DD-PBE0 on HSE06 geometries predicts that Cr on Zr's site in monoclinic ZrO2 [P21/c] (charge +1, spin 1/2, about C1 symmetry, nucleus: O with 1 Cr at 1.84 Å and 2 Zr at 2.11 to 2.13 Å, 1.84 Å from the atom with the most spin) has an isotropic ¹⁷O hyperfine coupling a of 3.46 MHz, an axial ¹⁷O hyperfine coupling b (A∥ = a + 2b) of -5.79 MHz, a quadrupole coupling eQVzz/h of ¹⁷O of -3.89 MHz and a net spin on the atom (in its Voronoi cell) of -0.014 electrons.
DD-PBE0 on HSE06 geometries gives Al_{Si}–Hᵢ in hafnon (HfSiO₄) (charge +1, spin 1/2, about C1 symmetry, nucleus: O with 1 Si at 1.63 Å and 2 Hf at 2.11 to 2.31 Å, 2.83 Å from the atom with the most spin) an isotropic ¹⁷O hyperfine coupling a of -3.94 MHz, an axial ¹⁷O hyperfine coupling b (A∥ = a + 2b) of -4.13 MHz and a net spin on the atom (in its Voronoi cell) of 0.021 electrons.